Task: estimate the r2SCAN+rVV10 result for a top Sr atom (originally bonded to 7 F) carrying 2 NH2 (the surface has 2 F fewer) on SrF₂(111) (1.29 nm² cell).
Answer: QTAIM charge of the Sr atom 1.69 e, total net charge on the ligands (Bader) -1.61 e, Δz(Sr), outward positive 0.01 Å, smallest bond length linking the strontium atom to the surface 2.47 Å and number of remaining Sr–surface bonds 5